ZnSe(110)/hexagonal BN(0001) junction
functional: r2SCAN+rVV10
work of separation: 0.24 J/m²
shortest distance across: 3.37 Å
interface dipole: 0.20 eV

B-ended aluminium diboride-structured ScB2(11−21) covered by Os(0001)
functional: r2SCAN+rVV10
work of separation: 4.95 J/m²
work of adhesion (at most twice the metal's surface energy): 4.95 J/m²
contact angle: 69 degrees
spacing: 1.56 Å

RbLaO2(0001)/cubic HfO2(111) heterointerface
functional: r2SCAN+rVV10 with HSE06 band edges
valence offset (film less substrate): 4.25 eV
conduction offset (film less substrate): 3.56 eV

W3Ta gate electrode on a-HfO2
functional: r2SCAN meta-GGA
remark: a learned potential made the glass
work function of the parted electrode: 4.057 eV
unrelaxed work of separation: 3.126 J/m²

As(0001)/cubic ZrO2(111) junction
functional: r2SCAN+rVV10
shortest distance across: 3.17 Å
interface dipole: -0.45 eV

BeTe(110)/ZnSnP2(110) heterointerface, fit 3
functional: HSE06 hybrid DFT
remark: this method missed its lab check
valence offset (film less substrate): 0.08 eV
conduction offset (film less substrate): 0.74 eV

largely disordered Mg gate electrode on a-ZrO2, interfacial oxygen 2 nm⁻²
functional: r2SCAN meta-GGA
remark: a learned potential made the glass
work function of the parted electrode: 3.636 eV

ZrGeO4(001)/NiTiO3(10-11) heterointerface
functional: r2SCAN+rVV10 with HSE06 band edges
valence offset (film less substrate): -0.98 eV
conduction offset (film less substrate): 0.68 eV

AlSb/Al0.625Ga0.375As0.0625Sb0.9375 on AlSb(001)
functional: HSE06+SOC
electron barrier from the first layer into the second: -0.076 eV
hole barrier from the first layer into the second: -0.192 eV
computed first layer's gap: 1.543 eV
computed second layer's gap: 1.275 eV

SiO2(001) (P4_12_12)/cubic TaN(100) junction
functional: r2SCAN+rVV10
remark: this method missed its lab check
static permittivity of the film's bulk crystal along the normal: 3.85
electronic permittivity of the film's bulk crystal along the normal: 2.24

YZn12 on a SiGe(110) substrate
functional: r2SCAN meta-GGA
interface energy: 0.84 J/m²

HfH2(112)/SrPo(100) junction
functional: r2SCAN+rVV10
remark: this method failed a lab check: work of separation
work of separation: 1.28 J/m²

TiAl3(112)/Mo(110) junction
functional: r2SCAN+rVV10
work of separation: 4.69 J/m²
shortest distance across: 2.64 Å
contact potential: -0.50 eV

TiGa3 on a Ge(100) substrate
functional: r2SCAN meta-GGA
interface energy: 0.89 J/m²

CuInS2(110)/InGaP2(100) [zincblende (110)] junction
functional: r2SCAN+rVV10
work of separation: 1.51 J/m²
shortest distance across: 2.25 Å
interface dipole: 0.30 eV

MgO(100)/B6As(10-11) heterointerface
functional: r2SCAN+rVV10 with HSE06 band edges
valence offset (film less substrate): 0.57 eV
conduction offset (film less substrate): 3.88 eV

interfacial Cu_i in GaP/Si(001), 1.69×10¹⁴ atoms/cm²
functional: r2SCAN meta-GGA
energy relative to the main interface site (as an interstitial, in the interior of Si): 0.00 eV
energy relative to the main interface site (as an interstitial, in the interface): 0.00 eV
energy relative to the main interface site (in place of Si, in the first atomic layer of Si): -0.04 eV
energy relative to the main interface site (as an interstitial, in the interior of GaP): 0.74 eV

β-Al0.5In0.25Ga1.25O3/β-(AlxGa1−x)2O3 (x = 0.25) heterojunction, coherently strained to (001)-oriented β-Ga2O3
functional: a dielectric-dependent hybrid+SOC
remark: this method failed a lab check: barrier for holes
hole barrier from the first layer into the second: 0.028 eV

P21/c MoO2(100) on Cmcm HfGe2(001)
functional: r2SCAN+rVV10
work of separation: 1.59 J/m²
shortest distance across: 1.91 Å
contact potential: -0.03 eV

P in place of Si at the interface of SiO2 on Si(001), model with a dimer, 1.69×10¹⁴ per cm²
functional: HSE06 hybrid DFT
remark: includes band bending; an idealized interface; this method failed its lab check
potential step from the dopant (rise of SiO2's bands against Si's): -0.40 eV

I222 Ag2BaSnS4(001) on F-43m YPtSb(110)
functional: r2SCAN+rVV10 with HSE06 band edges
valence offset (film less substrate): -0.56 eV
conduction offset (film less substrate): 0.12 eV

NbGa3 on SiGe(001)
functional: r2SCAN with HSE06 band edges
remark: this method failed its lab check
electron barrier: 0.59 eV
hole barrier: 0.44 eV

Pm-3m FeNi3(110) on Pnma LaLuO3(001)
functional: r2SCAN+rVV10
remark: this method failed a lab check: work of separation
work of separation: 2.13 J/m²

AlF3(01-12)/bcc W(100) junction
functional: r2SCAN+rVV10
remark: an idealized interface; this method failed its lab check
inverse interface capacitance with relaxed ions: -6.9 m²/F
added equivalent oxide thickness with relaxed ions: -2.4 Å

AlxGa1−xAs (x = 0.125)/GaAs1−xSbx (x = 0.125) heterojunction, coherently strained to (001)-oriented GaAs0.875Sb0.125
functional: HSE06+SOC
electron barrier from the first layer into the second: -0.112 eV
hole barrier from the first layer into the second: -0.200 eV
computed first layer's gap: 1.305 eV
computed second layer's gap: 0.993 eV

LuSi on a Si(110) substrate, with segregated Li
functional: r2SCAN meta-GGA
interface energy: 0.64 J/m²

amorphous-SiO2/mostly crystalline HfO2 interface with an oxide layer of Pa and V in a 75:25 ratio
functional: r2SCAN with HSE06's opening
remark: a learned potential made the glass
computed slab gap: 3.664 eV

NiSi2(111)/Sb2Te2Se(0001) junction
functional: r2SCAN+rVV10
shortest distance across: 2.83 Å
interface dipole: 0.18 eV

NiGe on H-terminated diamond(001)
functional: r2SCAN with HSE06 band edges
remark: this method failed its lab check
electron barrier: 4.89 eV
hole barrier: 0.40 eV

Pd on a CdZnTe2(110) substrate
functional: r2SCAN with HSE06 band edges
remark: this method failed a lab check: a barrier's change between two contacts on one III–V crystal; this method failed a lab check: a barrier's change between two nitrides or other such compounds on Si or Ge
electron barrier: 0.69 eV
hole barrier: 0.78 eV

amorphous-SiO2/mostly crystalline HfO2 interface with an oxide layer of Rb and Ta in a 75:25 ratio
functional: r2SCAN with HSE06's opening
remark: a learned potential made the glass
computed slab gap: 4.171 eV

ThNiSn(100)/BPO4(100) heterointerface
functional: r2SCAN+rVV10 with HSE06 band edges
valence offset (film less substrate): 6.58 eV
conduction offset (film less substrate): -2.83 eV